DFT results

- N-covered Al(110) at a coverage of 8.9 N atoms/nm², starting from the clean surface, 0.90 nm^2 surface supercell: r2SCAN+rVV10 (remark: a rebuilt layer, which a real surface needn't reach; from a provisional projection) ICOHP_avg(N–Al) for introduced N bound to 4 Al (the highest of them more than 0.6 Å above that N) -5.13 eV, average ICOBI(N–Al) (added N bound to 4 Al, one or more of which sit over 0.6 Å above it) 0.61